Computed values

## homogeneous gas reaction of Co(CO)₃ with N₂O yielding CoO(CO)₃ and N₂ by transfer of an oxygen atom
ωB97M-V//ωB97X-D3(BJ) results
remark: this method missed its lab check on transition metals' reaction enthalpies
enthalpy of reaction at 298 K: -110.6 kJ/mol
Gibbs free energy of reaction at 100 °C and 1 bar: -119.1 kJ/mol
Gibbs free energy of reaction at 200 °C and 1 bar: -121.3 kJ/mol
Gibbs free energy of reaction at 300 °C and 1 bar: -123.5 kJ/mol
Gibbs free energy of reaction at 400 °C and 1 bar: -125.9 kJ/mol

## amorphous InGaZnO$_4$ quenched at 270 K/ps, O atom (bonded to 1 In, 2 Ga and 1 Zn at 1.81 to 2.35 Å), pristine structure from quench run 7
DFT (r2SCAN) results
remark: such values missed their lab check; a learned potential made the glass
¹⁷O C_Q: 2.28 MHz
EFG asymmetry parameter η: 0.84